{"formula": "orthorhombic barium gallium selenide Ba5Ga4Se10", "sg": "Cmme", "xc": "DFT-r2SCAN", "bulk modulus [GPa]": 37}